First-principles data

* reaction HI* → H* + I* on Ru(0001) precovered with 1.3 dmbd per nm², 1.59 nm² cell, dmbd: 2,3-dimethylbutadiene: r2SCAN+rVV10//rev-vdW-DF2 (remark: the same calculation in rev-vdW-DF2 missed its lab check on clean surfaces' barriers) activation energy (Ea) relative to the adsorbed reactant state 0.18 eV, Ea,rev (from separately adsorbed products) 2.71 eV
* the reaction CH3CHCHC* → CH2CHCHC* + H* on Rh(100): optB88-vdW//rev-vdW-DF2 (remark: the same calculation in rev-vdW-DF2 missed its lab check) activation energy (Ea) relative to the adsorbed reactant state 0.67 eV
* the reaction N2H4* → NH2NH* + H* on Mo(110) precovered with 1.8 CH2CHCHCH2 per nm², 1.12 nm² cell: r2SCAN+rVV10//rev-vdW-DF2 (remark: the same calculation in rev-vdW-DF2 missed its lab check on clean surfaces' barriers; the layer has a lower arrangement that the search missed) activation energy (Ea) relative to the adsorbed reactant state 0.50 eV, Ea,rev (from separately adsorbed products) 2.06 eV, transition-state destabilisation relative to the clean surface, both energies referenced to the gas (positive = less stable) 0.28 eV